According to HSE06 with spin–orbit coupling, hole carriers in PdGeS3 (C2/m) has a highest power factor over relaxation time (300 K) of 4.9 ×10¹⁰ W/(m K² s), a highest power factor over relaxation time (600 K) of 15 ×10¹⁰ W/(m K² s) and a highest power factor over relaxation time (900 K) of 28 ×10¹⁰ W/(m K² s).